First-principles data

At the SevenNet-0 (machine-learned potential) level, Fe₂Co₃Mn (P4mm, #99) shows a formation energy per atom of 0.0 eV atom⁻¹.
According to GGA-PBEsol, Pb₂CuS₃ (Immm, #71) has a formation energy per atom of -0.4 eV atom⁻¹.